Calculated properties

* breaking of the Si–N bond by two molecules of aqueous HF in a Si(NH2)2(OH)-NH2 cluster representing silicon nitride, 3 further explicit waters, etchant at 1 mol/L, its parts already together, associative path: LC-ωPBE-D3(BJ)/SMD//B3LYP-D4 (remark: this method missed its lab check) Gibbs energy of the reactant complex relative to the separated reactants (25 °C) -16.5 kJ/mol, Gibbs energy of the first transition state relative to the separated reactants (Si-F forms, 25 °C) -1.1 kJ/mol, Gibbs energy of the first intermediate relative to the separated reactants (adduct, 25 °C) -54.4 kJ/mol, Gibbs energy of the second transition state relative to the separated reactants (H transfer, 25 °C) -49.9 kJ/mol, Gibbs energy of the second intermediate relative to the separated reactants (adduct, 25 °C) -98.3 kJ/mol, Gibbs energy of the third transition state relative to the separated reactants (Si-N breaks, 25 °C) -46.4 kJ/mol
* hydroxylated (101) face of α-cristobalite SiO2 with 4.9 OH nm⁻² present as single silanols, band of the O-H stretch of OH bonded to Al (2 modes per cell) at the reacting site before the step Al-O-H* + Hf(NMe2)4 → Al-O-Hf(NMe2)3* + HNMe2 (earlier: AlMe3 monomer binds at O-H and loses Me as CH4, then H2O replaces the grafted group's Me with OH, releasing CH4 (twice)), 1.6 nm² cell: PBEsol (remark: not checked against measurements; rough, from few k-points) infrared intensity (per cell, summed over both in-plane directions) 68 km/mol
* orthorhombic IrSi (Pnma, no. 62), migration of the phosphorus interstitial, at rest P takes a site of Si and pushes that atom out, at the highest saddle for diffusion in three dimensions, P next to 4 Si and 6 Ir, host Si displaced off the lattice sites: r2SCAN shortest P-Si distance 2.31 Å, shortest P-Ir distance 2.32 Å, distance of P from the nearest ideal Si site (a vacated one) 1.67 Å
* gaseous AlMe2(SiH3), name: dimethyl(silyl)aluminium: binary-encounter-Bethe (BEB) theory on G0W0 levels//ωB97X-D3(BJ) (remark: this method missed its lab check) peak total electron-impact ionization cross section 14.9 Å²
* the gas-phase protolysis HfCl4 + CH3CH(CH3)OH → Hf(CH3CH(CH3)O)Cl3 + HCl: ωB97X-D3(BJ) Hf-Cl distance (reacting bond in the first reactant) 2.31 Å, Hf-Cl Mayer bond order (reacting bond in the first reactant) 1.17, Hirshfeld charge on the Hf in the first reactant 0.66 e, H-O distance (reacting bond in the second reactant) 0.96 Å, H-O Mayer bond order (reacting bond in the second reactant) 0.98
* rutile TiO2 supercell (16 formula units) with 1 Pb and 2 Ta substituting for Ti atoms, lowest arrangement found, stress-free, space group P1, the ideal rutile cell's axes a ≤ b: PBEsol (remark: the same calculation in r2SCAN+rVV10 missed its lab check; the rutile cell can't hold a distortion that may lower it; the cell is polar, so this may be a frozen ferroelectric's response; the gap is narrow, which makes responses unsure; undoped rutile TiO2 comes out much too soft) soft-mode share of the ionic permittivity along a 0.44, soft-mode share of the ionic permittivity along b 0.36, soft-mode share of the ionic permittivity along c 0.49
* monoclinic HfO2, hydrogen interstitial defect neighboring hafnium-site magnesium (H_i–Mg_Hf), net spin 1 μB at charge 0 and 0 μB at charge -1: DD-r²SCAN (remark: one charge is never the lowest (negative U)) transition level above valence band (0/-1) 1.18 eV, transition level below conduction band (0/-1) 5.40 eV
* HfZrO4 (Pc, no. 7), hafnium-site tungsten neighboring hafnium-site strontium (WHf–SrHf), polar orthorhombic phase, Hf and Zr in alternate (001) planes, charge 0, atom: Sr with 8 O at 2.26 to 3.07 Å, part of the defect: PBEsol ΔSCF on r²SCAN geometries (remark: such values missed their lab check, which had only other elements) core-level Sr 3d binding-energy shift (relative to Sr on Hf's site at charge -2) 0.40 eV
* Co/Zr(0001) (single adatom, B step, triangular microfacet): r²SCAN+rVV10 (remark: this method missed its lab check on metal adatoms; functionals disagree on its spin; the slab's magnetism may be an artefact) adsorption energy at the step's foot, from the free atom (negative if bound) -4.833 eV
* PbZrO3 (Pbam), Mn on Zr's site: HSE06 (remark: less sure for a partly filled d or f shell; the host's gap is unsure; this method missed its lab check) transition level above valence band (0/-1) 1.19 eV, transition level below conduction band (0/-1) 2.74 eV, transition level above valence band (-1/-2) 1.97 eV, transition level below conduction band (-1/-2) 1.96 eV
* Al diffusion along the Σ13 (431)[-111] symmetric tilt grain boundary in fcc Cu: r2SCAN (remark: this method missed its lab check) migration barrier of the pair of substitutional Al and a vacancy on Cu sites (along [-111]) 1.26 eV, migration barrier of the pair of substitutional Al and a vacancy on Cu sites (along [2-57]) 1.32 eV
* hexagonal ZrB2 (P6/mmm, no. 191), AlB2-type structure, in tension along [2-1-10], other stresses relaxed: r2SCAN (remark: past the first instability in r2SCAN) volume change (at 27.5% tensile strain) 20.0 %, volume change (at 30% tensile strain) 21.8 %, volume change (at 32.5% tensile strain) 23.7 %